Calculated properties

When a zinc-blende Si0.5Ge0.5(110) slab in F-43m, #216 (d_slab = 5.9 Å, hydrogen termination) is calculated with PET-OMat-S (machine-learned potential), the surface energy relative to the bulk and H2 molecules is 0.150 J/m².
We ran PBE+D3(BJ) on a germanium(001) slab (d_slab = 7.1 Å, hydrogen termination) (remark: doubtful: it includes the strain energy of another functional's geometry) and found that its surface energy relative to the bulk and H2 molecules is 0.724 J/m².